Q: What does DFT (r2SCAN) give for HfLa2O5 in Pnma?
A: The lattice thermal conductivity along a at 300 K by the Boltzmann equation in r2SCAN is 3.77 W/(m K), the lattice thermal conductivity along b at 300 K by the Boltzmann equation in r2SCAN is 8.69 W/(m K), the lattice thermal conductivity along c at 300 K by the Boltzmann equation in r2SCAN is 3.74 W/(m K), the free path beyond which half of the heat is carried at 300 K by the Boltzmann equation in r2SCAN is 56.0 nm, the mean lattice thermal conductivity with one isotope of each element at 300 K by the Boltzmann equation in r2SCAN is 5.41 W/(m K) and the share of the heat-carrying phonons' scattering that is by four-phonon collisions at 300 K by the Boltzmann equation in r2SCAN is 4.3 %.

Q: What does hybrid DFT (HSE06) give for PdCuS2 in C2/m?
A: The calculated band gap is 0.00 eV.

Q: What does hybrid DFT (HSE06) give for Dy2GeO5 in C2/c (remark: 4f levels left out)?
A: The calculated band gap is 5.78 eV.

Q: What does DFT (r2SCAN) give for Zn3NbZr4 in P4/mmm?
A: The shear modulus is 36 GPa and the Young's modulus is 97 GPa.